DFT results

the reaction MoH2Cp2* + H* → MoH2(Cp)* + CpH* on Mo(321) was studied in optB88-vdW//rev-vdW-DF2 (remark: the same calculation in rev-vdW-DF2 missed its lab check; only an estimate, as no saddle converged), where its activation barrier from the separately adsorbed reactants equals 1.72 eV.
Within RPBE//rev-vdW-DF2, the surface reaction AlH₃F* + TiF₃* ⟶ TiHF₃* + AlH₂F* on the Al-terminated Al₃Ti(110) slab is found to have an activation barrier from the separately adsorbed reactants of 0.26 eV.
Within rev-vdW-DF2, the reaction Ru(acac)3* + H* → Ru(acac)2* + Hacac* on Ru(10-11) (Hacac: acetylacetone (enol), acac: acetylacetonate) (remark: this method missed its lab check; close to its periodic image, so may depend on the cell's size; the saddle is only one stage's, and another may be higher; the barrier may be far too high, as the path may not begin at the reactant's lowest pose; DFT didn't follow the whole path) is found to have an activation barrier from the separately adsorbed reactants of 1.73 eV.
Within RPBE//rev-vdW-DF2, the reaction Ir(CH2CHCHCH2)(Cp)* + O* → Ir(CH2CHCHCH2)* + cyclo[CH(O)CHCHCHCH]* on Ir(211) (remark: the barrier may be far too high, as the path may not begin at the reactant's lowest pose; DFT didn't follow the whole path) is found to have an activation barrier from the separately adsorbed reactants of 3.92 eV.
the reaction Rh(acac)3* + H* → Rh(acac)2* + Hacac* on Rh(211) (Hacac: acetylacetone (enol), acac: acetylacetonate) was studied in r2SCAN+rVV10//rev-vdW-DF2 (remark: the same calculation in rev-vdW-DF2 missed its lab check; the energy of spin polarization is rev-vdW-DF2's; the saddle is only one stage's, and another may be higher; DFT didn't follow the whole path; the slab's lower magnetic state isn't used), where its activation barrier from the separately adsorbed reactants equals 1.63 eV.
Within r2SCAN+rVV10//rev-vdW-DF2, the surface reaction NH₂* + O* ⟶ NH* + OH* on the Al/Ir-terminated IrAl(110) slab (remark: the same calculation in rev-vdW-DF2 missed its lab check) is found to have an activation barrier from the separately adsorbed reactants of 0.96 eV.
Within optB88-vdW//rev-vdW-DF2, the Langmuir–Hinshelwood step IrCl* + H* → Ir* + HCl* over Si-terminated IrSi(011) (b < a < c cell) (remark: the same calculation in rev-vdW-DF2 missed its lab check; only an estimate, as no saddle converged) is found to have an activation barrier from the separately adsorbed reactants of 1.63 eV.
the reaction WOCl₄* + H* → WOCl₃* + HCl* on the W(110) surface was studied in r2SCAN+rVV10//rev-vdW-DF2 (remark: the same calculation in rev-vdW-DF2 missed its lab check; the barrier may be far too high, as the path may not begin at the reactant's lowest pose; only an estimate, as no saddle converged), where its activation barrier from the separately adsorbed reactants equals 2.20 eV.
Within optB88-vdW//rev-vdW-DF2, the reaction H2O* + Cl* → HCl* + OH* on Al/Sc-terminated Al3Sc(111) (remark: the same calculation in rev-vdW-DF2 missed its lab check) is found to have an activation barrier from the separately adsorbed reactants of 0.84 eV.
the reaction CH₂CHCH₂* + O* → CH₂CCH₂* + OH* on the Cu(111) surface was studied in r2SCAN+rVV10//rev-vdW-DF2 (remark: the same calculation in rev-vdW-DF2 missed its lab check), where its activation barrier from the separately adsorbed reactants equals 1.21 eV.
MoO₂Br₂* + SiI₃* -> MoO₂Br* + SiBrI₃* on Si-terminated tetragonal MoSi₂ (112) was studied in optB88-vdW//rev-vdW-DF2 (remark: the same calculation in rev-vdW-DF2 missed its lab check; further bonds break past the saddle; the top lies below the separated reactants or products), where its activation barrier from the separately adsorbed reactants equals 0.47 eV.
Within optB88-vdW//rev-vdW-DF2, the elementary step HI* + O* → OH* + I* on tetragonal WSi₂(112) with Si termination (remark: the same calculation in rev-vdW-DF2 missed its lab check; the surface itself rearranges; the top lies below the separated reactants or products) is found to have an activation barrier from the separately adsorbed reactants of -0.01 eV.
Within rev-vdW-DF2, the reaction CoCp(CO)2* + O* → Co(cyclo[CCHCHCHCH])(CO)2* + OH* on Co(0001) (remark: this method missed its lab check) is found to have an activation barrier from the separately adsorbed reactants of 1.25 eV.
*Al(C₂H₅)₂ + *RhCl(CO)₂ → *Al(C₂H₅)₂Cl + *Rh(CO)₂ on the mixed Al/Rh-terminated RhAl(110) surface was studied in rev-vdW-DF2 (remark: this method missed its lab check), where its activation barrier from the separately adsorbed reactants equals 0.24 eV.
the reaction Ni(dmap)2* + H* → Ni(dmap)* + Hdmap* on Ni/Si-terminated NiSi(111) (Hdmap: 1-dimethylamino-2-propanol, dmap: 1-dimethylamino-2-propoxide) was studied in RPBE//rev-vdW-DF2 (remark: the saddle is only one stage's, and another may be higher; DFT didn't follow the whole path), where its activation barrier from the separately adsorbed reactants equals 1.01 eV.
the reaction Al(CH3)2Cl2* + TaCl4* → Ta(CH3)Cl4* + Al(CH3)Cl2* on Al-terminated Al3Ta(110) was studied in optB88-vdW//rev-vdW-DF2 (remark: the same calculation in rev-vdW-DF2 missed its lab check; the program warned about an electronic state; the saddle is only one stage's, and another may be higher; DFT didn't follow the whole path; further bonds break past the saddle), where its activation barrier from the separately adsorbed reactants equals 2.22 eV.
the reaction CH₃CH(C)NCHC* + O* → CH₃C(C)NCHC* + OH* on the Ni(111) surface was studied in RPBE//rev-vdW-DF2, where its activation barrier from the separately adsorbed reactants equals 1.00 eV.